1. WMoS4, 2D form, -0.75% biaxial strain in its plane: HSEsol ionization potential 6.23 eV
2. MoSSe, 2D form: HSE06@PBE (remark: doubtful) ionization potential 5.39 eV
3. Sb2AsPSe8, 2D form: DFT (PBEsol) ionization potential 5.21 eV
4. Zr2S2SeTe, 2D form: hybrid DFT (HSE06) (remark: doubtful) ionization potential 5.98 eV
5. Tl2ClI, 2D form, +1.5% biaxial strain in its plane: DFT (PBE) (remark: doubtful) ionization potential 5.23 eV
6. GaAsP2, 2D form: HSE06@PBE (remark: doubtful) ionization potential 6.00 eV
7. W2Se3S, 2D form: optB88-vdW (remark: doubtful) ionization potential 5.17 eV
8. HfZrS4, sheet, +2% biaxial strain in its plane: DFT (PBEsol) ionization potential 6.48 eV
9. Sc2Sb4Te9, 2D form: DFT (r2SCAN) ionization potential 5.17 eV
10. HfZrSe4, sheet, +3% uniaxial strain along a shortest lattice vector: hybrid DFT (HSE06) ionization potential 5.91 eV
11. GST-124, 2D form, +1% uniaxial strain in its plane, at right angles to a shortest lattice vector, other dimensions held: DFT (PBEsol) (remark: doubtful) ionization potential 4.55 eV
12. zirconium(IV) sulfide, 2D form: DFT-LDA ionization potential 6.50 eV
13. Ga6Te3SeS2, 2D form: DFT-LDA (remark: doubtful) ionization potential 5.65 eV
14. CdZnF4, 2D form, +3.6% uniaxial strain along a shortest lattice vector: PBE+SOC ionization potential 8.60 eV
15. MgCdCl4, 2D form, +2% uniaxial strain in its plane, at right angles to a shortest lattice vector: HSE06@PBE ionization potential 8.95 eV
16. HfSnS4, 2D form: DFT (PBE) ionization potential 6.50 eV